Calculated properties

r2SCAN ΔSCF gives an O atom (of a hydroxyl; neighbours In at 2.20 Å (which has 5 O), In at 2.27 Å (6 O), In at 2.42 Å (6 O); H at 0.970 Å; 0.97 Å from the defect) at interstitial H (charge +1; as a hydroxyl; nearest metals In at 2.6 Å, In at 2.7 Å, In at 2.7 Å, Zn at 2.8 Å and Ga at 3.2 Å) in amorphous In-Ga-Zn oxide (In:Ga:Zn = 2:1:1) (remark: a learned potential made the glass; without the cell's charged background, about 0.2 eV higher per unit of positive charge) an O 1s core-level binding energy shift relative to the O average in the defect-free film of 2.20 eV. r2SCAN ΔSCF predicts that an O atom (of a hydroxyl; neighbours Zn at 1.97 Å (which has 5 O), Zn at 2.03 Å (5 O), Zn at 2.10 Å (5 O); H at 0.969 Å; 0.97 Å from the defect) at interstitial H (charge +1; as a hydroxyl; nearest metals Zn at 2.4 Å, Zn at 2.5 Å, Zn at 2.6 Å, Zn at 2.6 Å and Zn at 2.7 Å) in amorphous In-Zn mixed oxide with a molar In-to-Zn ratio of 1:5 (remark: a learned potential made the glass; includes a lasting rearrangement of the glass; without the cell's charged background, about 0.2 eV higher per unit of positive charge) has an O 1s core-level binding energy shift relative to the O average in the defect-free film of 1.30 eV. PBEsol ΔSCF on r2SCAN geometries predicts that In_Hf in m-HfO2 (charge -1, atom: O with 3 Hf at 2.11 to 2.19 Å and 1 In at 2.39 Å, 2.4 Å from the defect) (remark: such values missed their lab check) has a ΔE_B(O 1s) relative to the same site in the perfect lattice of -0.53 eV and an O 1s binding energy minus its site-averaged value in the defect-free lattice of -0.29 eV. r2SCAN ΔSCF predicts that an O atom (of a hydroxyl; neighbours Ga at 1.89 Å (which has 4 O), Ga at 1.89 Å (4 O); H at 1.005 Å; 1.0 Å from the defect) at interstitial H (charge +1; as a hydroxyl; nearest metals Ga at 2.4 Å, Zn at 2.6 Å, Ga at 2.6 Å, Ga at 3.1 Å and Zn at 3.1 Å) in amorphous InGaZnO4 (remark: a learned potential made the glass; without the cell's charged background, about 0.2 eV higher per unit of positive charge) has an O 1s core-level binding energy shift relative to the O average in the defect-free film of 2.35 eV. r2SCAN ΔSCF gives the O atom (of those within 4 Å) whose 1s level changes most at an O vacancy (charge +2) in amorphous InGaZnO_x (In/Ga/Zn molar ratio 2/1/3) (remark: not checked against measurements; a learned potential made the glass; without the cell's charged background, about 0.2 eV higher per unit of positive charge; some sites include a lasting rearrangement of the glass) an O 1s ⟨ΔE_b⟩ over 8 sites (zero at the mean O binding energy of the film without defects) of 0.32 eV, a ΔBE(O 1s) relative to the O mean in the defect-free film (min of 8 sites) of -0.26 eV and an O 1s binding energy minus its mean over O atoms in the defect-free film, highest of 8 sites of 1.17 eV. r2SCAN ΔSCF on HSE06 geometries gives an O atom (bonded to 2 Si at 1.62 to 1.65 Å with an angle of 137°; 2.2 Å from the defect's centre; 1.9 Å into the amorphous SiO2 from the interface) at a Si dangling bond (backed by three O) with added Cl (charge 0; 2.9 Å into the amorphous SiO2 from the interface) in a stack of SiO2/Si(001) interface (remark: atoms' shifts narrowly missed their lab check; one small model of the interface) an oxygen 1s binding energy minus its average over the interior of the amorphous SiO2 lacking the defect of -0.34 eV. r2SCAN ΔSCF gives an O atom (neighbours Ga at 1.87 Å (which has 4 O), In at 2.09 Å (5 O), In at 2.10 Å (4 O); 2.35 Å from the defect) at an O vacancy (charge 0; the missing O was bonded to 3 In; nearest metals In at 1.7 Å, In at 2.1 Å, In at 2.1 Å, In at 3.1 Å and In at 3.6 Å) in amorphous InGaZnO_x (In/Ga/Zn molar ratio 10/1/1) (remark: not checked against measurements; a learned potential made the glass) an O 1s core-level binding energy shift relative to the O average in the defect-free film of 0.20 eV. r2SCAN ΔSCF predicts that N_O-N_O in β-Ga2O3 (charge 0, on the O site with 3 Ga at 1.84 to 1.94 Å, atom: O with 4 Ga at 1.87 to 2.10 Å, 2.7 Å from the defect) (remark: such values missed their lab check) has a ΔE_B(O 1s) relative to the same site in the perfect lattice of -0.16 eV, an O 1s binding energy minus its site-averaged value in the defect-free lattice of -0.05 eV, an initial-state O 1s binding-energy shift with respect to the corresponding site in the pristine crystal of -0.20 eV and a ΔE_B(O 1s) due to final-state effects (vs. the same site in the pristine host) of 0.04 eV. HSE06 ΔSCF on r2SCAN geometries gives an O atom (of a hydroxyl; neighbours Zn at 2.02 Å (which has 4 O), Zn at 2.05 Å (4 O), In at 2.30 Å (6 O); H at 0.993 Å; 0.99 Å from the defect) at interstitial H (charge +1; as a hydroxyl; nearest metals Zn at 2.3 Å, Zn at 2.4 Å, In at 2.7 Å, In at 2.8 Å and Ga at 2.9 Å) in amorphous InGaZnO_x (In/Ga/Zn molar ratio 4/2/3) (remark: a learned potential made the glass; the structure isn't a minimum in HSE06; includes a lasting rearrangement of the glass; without the cell's charged background, about 0.2 eV higher per unit of positive charge) an O 1s core-level binding energy shift relative to the O average in the defect-free film of 1.50 eV. HSE06 ΔSCF on r2SCAN geometries predicts that an O atom (of a hydroxyl; neighbours Zn at 2.08 Å (which has 5 O), Zn at 2.15 Å (5 O), In at 2.32 Å (6 O); H at 0.966 Å; 0.97 Å from the defect) at interstitial H (charge +1; as a hydroxyl; nearest metals Zn at 2.5 Å, Zn at 2.5 Å, Zn at 2.5 Å, In at 2.6 Å and Zn at 3.1 Å) in amorphous In-Ga-Zn oxide (In:Ga:Zn = 1:3:6) (remark: a learned potential made the glass; without the cell's charged background, about 0.2 eV higher per unit of positive charge) has an O 1s core-level binding energy shift relative to the O average in the defect-free film of 1.24 eV. HSE06 ΔSCF on r2SCAN+rVV10 geometries predicts that an O atom (in H3O4Ru; bonded to H and Ru, and to Si of the surface; O-Ru 2.25 Å, O-surface Si 1.70 Å) of reacted RuO4 (split into ORu (on C and Si) and 3 × OH (with H from the slab, on Si)) on Si-face 4H-SiC(0001) with 1 ML of H in on-top sites (at a coverage of 1.02/nm²) (remark: not checked against measurements; other products may be lower) has a chemical shift ΔE_b of the oxygen 1s binding energy relative to oxygen bonded to ruthenium in RuO4 vapour of -1.44 eV. HSE06 ΔSCF on r2SCAN geometries predicts that an O atom (neighbours Ga at 1.86 Å (which has 5 O), Ga at 1.87 Å (4 O), Ga at 1.90 Å (5 O); 3.82 Å from the defect) at an O vacancy (charge 0; the missing O was bonded to 3 Ga; nearest metals Ga at 1.5 Å, Ga at 1.8 Å, Ga at 2.1 Å, Ga at 3.2 Å and Ga at 3.5 Å) in amorphous In-Ga mixed oxide with a molar In-to-Ga ratio of 1:5 (remark: not checked against measurements; a learned potential made the glass) has an O 1s core-level binding energy shift relative to the O average in the defect-free film of 0.58 eV. HSE06 ΔSCF on r2SCAN+rVV10 geometries gives an O atom (bonded to H and C; donating an H bond to O) of intact adsorbed acetic acid on dried amorphous SiO2, with strained, exposed Si and 1.4 free OH per nm² (coverage 0.69 per nm²) (remark: not checked against measurements; one small patch, and a learned potential made the glass; the surface is metastable, as it has a lower form; at best metastable, as a reacted form is lower) an O 1s BE shift (ref. O bound to H and C in AcOH gas) of 0.24 eV. HSE06 ΔSCF on r2SCAN geometries gives an O atom (neighbours Zn at 1.88 Å (which has 3 O), In at 2.16 Å (5 O), In at 2.23 Å (6 O), In at 2.51 Å (6 O); 2.62 Å from the defect) at an O vacancy (charge +2; the missing O was bonded to 2 In and 2 Zn; nearest metals In at 2.2 Å, Zn at 2.3 Å, Zn at 2.4 Å, In at 2.6 Å and Zn at 3.4 Å) in amorphous In-Zn oxide (In:Zn = 1:2) (remark: not checked against measurements; a learned potential made the glass; includes a lasting rearrangement of the glass; without the cell's charged background, about 0.2 eV higher per unit of positive charge) an O 1s core-level binding energy shift relative to the O average in the defect-free film of 0.39 eV. r2SCAN ΔSCF on HSE06 geometries predicts that an O atom (bonded to 3 La at 2.28 to 2.31 Å; 5.7 Å into the amorphous La2O3 from the interface) in a stack of amorphous SiO2 capped with amorphous La2O3 (remark: atoms' shifts narrowly missed their lab check; one small model of the interface) has an O 1s binding energy shift relative to the average inside the amorphous La2O3 of -0.34 eV. PBEsol ΔSCF on r2SCAN geometries gives Os_Sn in rutile SnO2 [P42/mnm, #136] (charge +2, atom: O with 1 Os at 1.87 Å and 2 Sn at 2.25 Å, 1.9 Å from the defect) (remark: such values missed their lab check; less sure, as charge may have moved towards the hole) a ΔE_B(O 1s) relative to the perfect crystal of 1.23 eV. PBEsol ΔSCF on r2SCAN geometries gives an O atom (bonded to 1 Si at 1.73 Å and 3 Hf at 2.26 to 2.27 Å; bonded to the added Si; 4.4 Å into the monoclinic HfO2(010) from the electrode's outer plane) at Si on Hf's site (3.4 Å into the monoclinic HfO2(010) from the electrode's outer plane) in a stack of TiN(001)/m-HfO2(010)/TiN(001) stack with 7.5 extra O atoms per nm² (remark: atoms' shifts narrowly missed their lab check; one small model of the interface; the shift's zero is unsure by a few tenths of an eV) a binding-energy shift of the O 1s photoelectron line from its mean position in defect-free m-HfO2(010) at 3–5.5 Å from the metal of 1.03 eV, an O 1s binding energy shift due to initial-state effects, taking as reference the mean line 3 to 5.5 Å from the metal in the defect-free monoclinic HfO2(010) film of 0.71 eV and a total minus initial-state O 1s binding-energy shift, both referenced to the average 3–5.5 Å from the metal in monoclinic HfO2(010) without the defect of 0.32 eV. LAK ΔSCF on r2SCAN geometries gives an O atom (neighbours Ga at 1.84 Å (which has 3 O), Zn at 1.96 Å (4 O), In at 2.07 Å (6 O); 3.0 Å from the defect) at an O vacancy (charge 0; the missing O was bonded to 1 Ga and 2 Zn; nearest metals Zn at 1.5 Å, Ga at 1.6 Å, Zn at 1.8 Å, Zn at 3.4 Å and In at 3.6 Å) in amorphous InGaZnO_x (In/Ga/Zn molar ratio 1/1/4) (remark: not checked against measurements; a learned potential made the glass) an O 1s core-level binding energy shift relative to the O average in the defect-free film of -0.55 eV. PBEsol ΔSCF on r2SCAN+rVV10 geometries predicts that an O atom (bonded to C and Si, and to Rh of the surface; one of 3 alike) of intact adsorbed Si(OEt)4 on adsorbate-free Rh(111) (at a coverage of 1.01/nm²) (remark: not checked against measurements; the hole is probably overscreened in this small cell) has a core-level O 1s binding-energy shift (relative to O bonded to C and Si in gaseous Si(OEt)4, after adding the adsorbate-free surface's work function) of 0.41 eV. PBEsol ΔSCF on HSE06 geometries gives an O atom (bonded to 1 Ga at 1.85 Å, 1 Zn at 1.85 Å and 1 In at 2.08 Å; 6.3 Å into the amorphous InGa3Zn2O8 from the interface) in a stack of amorphous InGa3Zn2O8 capped with amorphous HfO2 (remark: atoms' shifts narrowly missed their lab check; one small model of the interface) an O 1s binding energy shift relative to the average inside the amorphous InGa3Zn2O8 of 0.05 eV, an initial-state (IS) term of the O 1s core-level shift (CLS) with the mean line inside the amorphous InGa3Zn2O8 taken as zero of 0.03 eV and a final-state (relaxation) component of the O 1s chemical shift referenced to the mean peak position inside the amorphous InGa3Zn2O8 of 0.02 eV. r2SCAN ΔSCF on HSE06 geometries predicts that an O atom (bonded to 2 Al at 1.69 to 1.73 Å with an angle of 153°; 5.3 Å into the amorphous Al2O3 from the interface) in a stack of amorphous Al2O3 capped with amorphous ZrO2 (remark: atoms' shifts narrowly missed their lab check; one small model of the interface; includes this model's interface dipole) has an O 1s binding energy shift relative to the average inside the amorphous ZrO2 of -0.07 eV. HSE06 ΔSCF on r2SCAN geometries predicts that Ta_Zn in B4 ZnO (charge +3, atom: O with 1 Ta at 1.90 Å and 3 Zn at 2.08 to 2.21 Å, 1.9 Å from the defect) (remark: such values missed their lab check) has a ΔE_B(O 1s) relative to the perfect crystal of 2.29 eV. r2SCAN ΔSCF on r2SCAN+rVV10 geometries predicts that an O atom (bonded to C, and to 2 Mo of the surface) of intact adsorbed butanal on 0.5 ML O(3-fold hollow)/Mo(110)-(2×1) (at a coverage of 0.89/nm²) (remark: not checked against measurements) has a core-level O 1s binding-energy shift (relative to O bonded to C in gaseous butanal, after adding the adsorbate-free surface's work function) of -1.99 eV, an initial-state part of the O 1s shift (relative to O bonded to C in gaseous butanal, after adding the adsorbate-free surface's work function) of 1.89 eV and a final-state (screening) part of the O 1s shift (relative to O bonded to C in gaseous butanal, after adding the adsorbate-free surface's work function) of -3.88 eV. PBEsol ΔSCF on HSE06 geometries predicts that an O atom (bonded to 2 Si at 1.63 Å with an angle of 154°; 4.5 Å into the amorphous Si4O5N2 from the interface) in a stack of Si4O5N2/Si(001) interface (remark: atoms' shifts narrowly missed their lab check; one small model of the interface) has an O 1s binding energy shift relative to the average inside the amorphous Si4O5N2 of 0.15 eV, an initial-state (IS) term of the O 1s core-level shift (CLS) with the mean line inside the amorphous Si4O5N2 taken as zero of 0.13 eV and a final-state (relaxation) component of the O 1s chemical shift referenced to the mean peak position inside the amorphous Si4O5N2 of 0.02 eV. HSE06 ΔSCF gives an O atom (bonded to 4 Ga at 1.88 to 2.08 Å; 6.0 Å into the β-Ga2O3 from the interface) in a stack of a-Al2O3/β-Ga2O3(-201) (remark: atoms' shifts narrowly missed their lab check; one small model of the interface; the glass has partly ordered) an O 1s CLS vs. the average BE in the β-Ga2O3 interior of 0.25 eV. LAK ΔSCF on r2SCAN geometries predicts that the O atom (of those within 4 Å) whose 1s level changes most at an O vacancy holding one H (charge +1) in amorphous In-Zn mixed oxide with a molar In-to-Zn ratio of 1:1 (remark: not checked against measurements; a learned potential made the glass; without the cell's charged background, about 0.2 eV higher per unit of positive charge; some sites include a lasting rearrangement of the glass) has an O 1s ⟨ΔE_b⟩ over 12 sites (zero at the mean O binding energy of the film without defects) of 0.03 eV, a ΔBE(O 1s) relative to the O mean in the defect-free film (min of 12 sites) of -0.46 eV, an O 1s binding energy minus its mean over O atoms in the defect-free film, highest of 12 sites of 0.31 eV, a mean O 1s binding-energy shift of the 4 sites coordinated by 2 In and 2 Zn, referenced to the mean for O in the defect-free film of 0.06 eV and a mean O 1s binding-energy shift of the 4 sites coordinated by 3 In and 1 Zn, referenced to the mean for O in the defect-free film of 0.19 eV. r2SCAN ΔSCF on HSE06 geometries predicts that an O atom (bonded to 1 H at 1.00 Å and 2 Si at 1.82 to 1.83 Å; bonded to the added H; at the interface) at interstitial H (charge +1; 1.0 Å into the amorphous SiO2 from the interface) in a stack of SiO2 on Si0.75Ge0.25(001) strained to Si (remark: atoms' shifts narrowly missed their lab check; one small model of the interface; the alloy is an ordered stand-in) has an oxygen 1s binding energy minus its average over the interior of the amorphous SiO2 lacking the defect of 1.64 eV. PBEsol ΔSCF on r2SCAN geometries predicts that H_i in zircon-type HfSiO4 (charge +1, atom: O with 1 H at 1.00 Å, 1 Si at 1.71 Å and 2 Hf at 2.29 to 2.48 Å, 1.0 Å from the defect) (remark: such values missed their lab check) has a ΔE_B(O 1s) relative to the perfect crystal of 2.63 eV. r2SCAN ΔSCF gives an O atom (of a hydroxyl; neighbours Ga at 1.89 Å (which has 4 O), Zn at 2.19 Å (5 O); H at 0.966 Å; 0.97 Å from the defect) at interstitial H (charge -1; as a hydroxyl; nearest metals Ga at 2.4 Å, Zn at 2.7 Å, Ga at 2.9 Å, In at 3.1 Å and In at 3.2 Å) in amorphous InGaZnO_x (In/Ga/Zn molar ratio 1/3/2) (remark: a learned potential made the glass; metals trap two of the electrons, and in HSE06 such forms are almost never as stable as charge +1; includes a lasting rearrangement of the glass; without the cell's charged background, about 0.2 eV higher per unit of positive charge) an O 1s core-level binding energy shift relative to the O average in the defect-free film of 0.44 eV. r2SCAN ΔSCF on r2SCAN+rVV10 geometries predicts that an O atom (in CO; bonded to C) of the adsorbed product of the step CoCp(CO)2 → Co(C5H5)(CO)* + CO* on bare Ir(111) (coverage 0.98 per nm²) (remark: not checked against measurements; the product may have lower forms) has a core-level O 1s binding-energy shift (relative to O bonded to C in gaseous CoCp(CO)2, after adding the adsorbate-free surface's work function) of -3.33 eV, an initial-state part of the O 1s shift (relative to O bonded to C in gaseous CoCp(CO)2, after adding the adsorbate-free surface's work function) of -0.20 eV and a final-state (screening) part of the O 1s shift (relative to O bonded to C in gaseous CoCp(CO)2, after adding the adsorbate-free surface's work function) of -3.13 eV. r2SCAN ΔSCF on r2SCAN+rVV10 geometries gives a surface O atom (bonded to 2 H and 2 La; donating an H bond to O, donating an H bond to S; 0.1 Å above the adsorbate-free surface's top heavy atom) beside reacted EtSH (split into C2H5S (on La) and H (on O)) on hydroxylated hexagonal La2O3(0001) (10.0 OH/nm²) (at a coverage of 0.83/nm²) (remark: its lab check passed, but had no case like this; one of several forms of this termination; the surface is metastable, as it has a lower form; the substrate's O line converged slowly; other products may be lower; a little less sure, as it converged slowly) an O 1s BE shift from the substrate signal of 3.90 eV and a final-state relaxation term in BE(O 1s) − BE(substrate O 1s) of 1.67 eV. r2SCAN ΔSCF on r2SCAN+rVV10 geometries predicts that an O atom (in CH2O; bonded to C, and to 2 Ru of the surface) of the adsorbed product of the step OMe* → H2C=O* + H* (earlier: OMe is adsorbed alone) on adsorbate-free Ru(0001) (at a coverage of 0.99/nm²) (remark: not checked against measurements; the product may have lower forms) has a core-level O 1s binding-energy shift (relative to O bonded to H and C in gaseous MeOH, after adding the adsorbate-free surface's work function) of -3.46 eV, an initial-state part of the O 1s shift (relative to O bonded to H and C in gaseous MeOH, after adding the adsorbate-free surface's work function) of 1.71 eV and a final-state (screening) part of the O 1s shift (relative to O bonded to H and C in gaseous MeOH, after adding the adsorbate-free surface's work function) of -5.17 eV.